r2SCAN+rVV10 run on O* on clean Rh(111), coverage 1.01 per nm² finished: deformation energy of the surface = 0.17 eV, interaction energy of the deformed adsorbate and surface = -5.24 eV, nonlocal dispersion term of the adsorption energy = -0.11 eV, zero-point energy change on adsorption = 0.08 eV, highest harmonic wavenumber of the adsorbate = 529 cm-1
r2SCAN+rVV10 run on Pca2₁ Hf₀.₅Zr₀.₅O₂ with 6.25% La on cation sites, compensated by vacancies on 1.56% of O sites, (111) film at -3% biaxial strain, one quasi-random Hf15Zr15La2O63 cell, single domain, axis 1 the long one and 3 along the polarization as counted from fluorite (remark: not checked against measurements) finished: elastic constant C11 = 405 GPa, elastic constant C22 = 378 GPa, elastic constant C33 = 380 GPa, elastic constant C23 = 131 GPa, elastic constant C13 = 142 GPa, elastic constant C12 = 170 GPa